With one-shot HSE06 on r2SCAN+rVV10 orbitals and geometries, we obtain for an M-phase (P21/c) HfO₂ (001) film with 6 layers of metal ions and vacuum on both sides (2×1 cell with bare faces: 1 Y substituted for Hf, 1 H_i, 53 Å² cell, dopant layer = 2nd cation layer from the surface) (remark: the same calculation in r2SCAN+rVV10 missed its lab check; includes a move of the H to the surface) a dopant segregation energy E_seg referenced to the film's middle layers (negative when segregation is favoured) of -1.215 eV per Y.
With r2SCAN+rVV10, we obtain for a free-standing (001) film of 6 cation layers cut from polar orthorhombic (Pca21) ZrO2 (polar axis c, 1×2 cell, with 2 × (OH⁻ added on the positive face and H⁺ added on the negative face), doped with 2 Y for Zr and 1 O vacancy per 53 Å² cell, dopants in the outermost cation layer at the polarization's negative face) (remark: this method missed its lab check; includes a lasting rearrangement of the host; the doped film is only metastable with the dopants in the middle; includes a rearrangement of a face with the dopants in the middle) a dopant segregation energy E_seg referenced to the film's middle layers (negative when segregation is favoured) of -0.264 eV per Y.
With one-shot HSE06 on r2SCAN+rVV10 orbitals and geometries, we obtain for a free-standing 6-cation-layer (0001) slab of hexagonal P-3m1 La₂O₃ (bare (2×2) cell, 1 Y_La per 53 Å², dopants in the cation layer beneath the outermost one, indexed on a 3.9 × 3.9 × 6.1 Å cell) (remark: the same calculation in r2SCAN+rVV10 missed its lab check) a dopant segregation energy E_seg referenced to the film's middle layers (negative when segregation is favoured) of -0.135 eV per Y.